First-principles data

- cubic AgBC4N4 (P-43m, cubic), -1.6% (001) biaxial strain: LDA strain energy 0.194 meV/atom, ⟨σ∥⟩ (tension positive) -0.111 GPa
- tetragonal CoOs4Hf5 (P4/mmm, tetragonal): PBEsol+DMFT long-time d-shell moment in the paramagnet (maximum over sites) 0.459 μ_B, max. d-shell μ_inst 1.498 μ_B, quasiparticle mass enhancement 1/Z 1.328
- monoclinic HfLi2K2S4 (C2/m, monoclinic), strained +3.38% in shear between [010] and [001]: GAM calculated direct band gap 1.725 eV
- triclinic C10H7F2N3O (P-1, triclinic), 1.5 GPa: HSE06+D3 calculated direct band gap 4.213 eV
- La4SnSe3 (I4/mmm): PBEsol mean atomic volume 29 Å^3/atom
- titanite-type CaGe2O5 (C2/c), at 16 GPa: PBEsol harmonic mean of the directional hole effective masses 2.694 m_0, median optical excitation energy 10.30 eV
- C5FeO5 (C2/c), +2.4% biaxial strain in the (100) plane: HSE06+D3 (remark: doubtful) harmonic mean of the directional hole effective masses 7.192 m_0
- trigonal Tl2PtF6 (P-3m1, trigonal): r2SCAN mean atomic volume 16 Å^3/atom